MgLu2GeO6 (R3), -1.2% biaxial strain in the (0001) plane
functional: DFT (PBEsol)
wavenumber of the lowest-lying optical phonon at the Brillouin zone centre (negative if imaginary): 126.0 cm-1
average ε$_{∞}$: 4.162
orientationally averaged refractive index in the long-wavelength limit: 2.040
birefringence Δn (n$_{e}$ − n$_{o}$): -0.037

PbGe$_{4}$S$_{2}$Se$_{3}$ (R3m)
functional: r2SCAN meta-GGA
wavenumber of the lowest-lying optical phonon at the Brillouin zone centre (negative if imaginary): 31.61 cm-1

AuSnSb$_{2}$ (Cmmm)
functional: DFT (PBEsol)
wavenumber of the lowest-lying optical phonon at the Brillouin zone centre (negative if imaginary): 61.86 cm-1

In$_{4}$GaPAs$_{4}$ (R3m)
functional: PET-MAD-S 1.6 (machine-learned potential)
wavenumber of the lowest-lying optical phonon at the Brillouin zone centre (negative if imaginary): 33.38 cm-1

Cs2LiBiCl6 (Fm-3m)
functional: DFT (PBEsol)
wavenumber of the lowest-lying optical phonon at the Brillouin zone centre (negative if imaginary): 25.37 cm-1

Au3Cu (Pm-3m), -4.5% uniaxial strain along [111], other dimensions held
functional: EAM (force field)
wavenumber of the lowest-lying optical phonon at the Brillouin zone centre (negative if imaginary): 90.71 cm-1

ordered Zr$_{2}$Ge$_{0.5}$Si$_{0.5}$ (I422), -4.5% biaxial strain in the (100) plane
functional: HSE06 hybrid DFT
wavenumber of the lowest-lying optical phonon at the Brillouin zone centre (negative if imaginary): 136.0 cm-1

In$_{2}$GeTe (I$\bar{4}$2d), -1.6% biaxial strain in the (001) plane
functional: r2SCAN meta-GGA
wavenumber of the lowest-lying optical phonon at the Brillouin zone centre (negative if imaginary): 39.77 cm-1

ordered Cs$_{0.5}$Rb$_{1.5}$Se (P$\bar{4}$m2), on the lattice of CsRb3S2
functional: SevenNet-l3i5 (machine-learned potential)
wavenumber of the lowest-lying optical phonon at the Brillouin zone centre (negative if imaginary): 46.25 cm-1

LaPdZn2 (R3m)
functional: HSE06 hybrid DFT
wavenumber of the lowest-lying optical phonon at the Brillouin zone centre (negative if imaginary): 63.45 cm-1

WV2S2Se4 (Cm)
functional: r2SCAN+D3(BJ)
wavenumber of the lowest-lying optical phonon at the Brillouin zone centre (negative if imaginary): 83.84 cm-1

Sn6SiC (P3m1)
functional: optB88-vdW
wavenumber of the lowest-lying optical phonon at the Brillouin zone centre (negative if imaginary): 26.52 cm-1

Nb$_{2}$PtNi (I4/mmm)
functional: HSE06 hybrid DFT
wavenumber of the lowest-lying optical phonon at the Brillouin zone centre (negative if imaginary): 135.7 cm-1

TaNb$_{3}$V$_{4}$Al$_{4}$ (Pmm2), -0.5% biaxial strain in the (001) plane
functional: DFT (PBEsol)
wavenumber of the lowest-lying optical phonon at the Brillouin zone centre (negative if imaginary): 84.08 cm-1

BeZn$_{4}$SeTe$_{4}$ (Imm2)
functional: DFT (PBEsol)
wavenumber of the lowest-lying optical phonon at the Brillouin zone centre (negative if imaginary): 44.07 cm-1
average ε$_{∞}$: 8.456
orientationally averaged refractive index in the long-wavelength limit: 2.908

SrLaNi2N2 (P-4m2)
functional: DFT (PBEsol)
wavenumber of the lowest-lying optical phonon at the Brillouin zone centre (negative if imaginary): 101.7 cm-1

CdZn$_{2}$O$_{3}$ (Cmc2$_{1}$)
functional: r2SCAN meta-GGA
wavenumber of the lowest-lying optical phonon at the Brillouin zone centre (negative if imaginary): 44.06 cm-1
mean phonon thermal conductivity κ$_{ph}$ at a temperature of 300 K: 10.25 W m-1 K-1
lattice thermal conductivity (κ$_{xx}$ + κ$_{yy}$ + κ$_{zz}$)/3 at 300 K with one isotope per element: 10.75 W m-1 K-1

Nb2O5 (C2/m), +2% uniaxial strain along [001]
functional: r2SCAN meta-GGA
wavenumber of the lowest-lying optical phonon at the Brillouin zone centre (negative if imaginary): 87.00 cm-1
average ε$_{∞}$: 3.935
orientationally averaged refractive index in the long-wavelength limit: 1.984
lab value: unstrained Nb2O5 (B, C2/c): refractive index = 2.64 (at 632.8 nm)

InGaSeTe (P3m1)
functional: vdW-DF3-opt1
wavenumber of the lowest-lying optical phonon at the Brillouin zone centre (negative if imaginary): 18.38 cm-1

TaRh$_{2}$Zn (P4/mmm)
functional: vdW-DF2
wavenumber of the lowest-lying optical phonon at the Brillouin zone centre (negative if imaginary): 86.46 cm-1

KLiCdTe$_{2}$ (P3m1)
functional: DFT (PBEsol)
wavenumber of the lowest-lying optical phonon at the Brillouin zone centre (negative if imaginary): 44.97 cm-1

PtZnSi (P4/nmm)
functional: SevenNet-0 (machine-learned potential)
remark: doubtful: it relaxed to a cell whose proportions differ from the given one's by over 8%
wavenumber of the lowest-lying optical phonon at the Brillouin zone centre (negative if imaginary): 41.70 cm-1

SrPtSn$_{2}$Si (I4mm)
functional: r2SCAN meta-GGA
wavenumber of the lowest-lying optical phonon at the Brillouin zone centre (negative if imaginary): 83.23 cm-1

CdZn$_{2}$SeTe$_{2}$ (P2), +1.2% uniaxial strain along [010]
functional: Stillinger-Weber (force field)
remark: doubtful: it relaxed to a cell whose proportions differ from the given one's by over 8%
wavenumber of the lowest-lying optical phonon at the Brillouin zone centre (negative if imaginary): -26.73 cm-1